Task: estimate the DFT (r2SCAN) result for ordered Mg₀.₄Cd₀.₂Zn₀.₄Te (Imm2, orthorhombic).
Answer: calculated band-gap energy 1.93 eV

Task: estimate the hybrid DFT (HSE06) result for a two-dimensional crystal of cadmium oxide (CdO) (remark: doubtful: the step to a band edge, which was taken from another method's bands, may not hold here).
Answer: calculated band-gap energy 1.08 eV

Task: estimate the LAK result for rock-salt TiN (Fm-3m) (+1% biaxial strain in the (110) plane).
Answer: calculated band-gap energy 0.00 eV
As measured, unstrained TiN (rock-salt (B1), Fm-3m) has a band gap of 0 eV (a metal, no gap).

Q: What does DFT-PBE give for MgPbSSe (R3m) (-1.6% biaxial strain in the (11-20) plane)?
A: The calculated band-gap energy is 0.75 eV.

Q: What does PBE+D3(BJ) give for wurtzite lithium bromide (P6₃mc, hexagonal)?
A: The calculated band-gap energy is 5.12 eV.
Measurements on LiBr (Fm-3m) find a band gap of 7.9 eV.

Task: estimate the r2SCAN+D3(BJ) result for AuGaS₂ (P3m1, trigonal).
Answer: calculated band-gap energy 0.00 eV

Q: What does DFT (r2SCAN) give for InAlPAs (Pmm2)?
A: The calculated band-gap energy is 1.49 eV.

Q: What does B3LYP+D3(BJ)-ATM give for SnTi₂O₆ (C2, monoclinic) ((001) biaxial strain, ε = +1.5%)?
A: The calculated band-gap energy is 5.54 eV.

Q: What does HSE06+D3(BJ) give for In₂AlPAs₂ (I4̄m2, tetragonal) (with the lattice vectors of In₂GaPAs₂)?
A: The calculated band-gap energy is 1.20 eV.

Q: What does PBE+SOC give for chromium nitride (CrN) (P6₃/mmc, hexagonal) (with the lattice vectors of MoN) (remark: doubtful)?
A: The calculated band-gap energy is 0.00 eV.

Q: What does HSE06@PBE give for LaYH₆O₆ (P6̄, hexagonal) ((0001) biaxial strain, ε = -2.4%)?
A: The calculated band-gap energy is 5.57 eV.

Task: estimate the r2SCAN+D3(BJ) result for ordered In₀.₅Ga₀.₂₅Al₀.₂₅N (P3m1, trigonal).
Answer: calculated band-gap energy 0.74 eV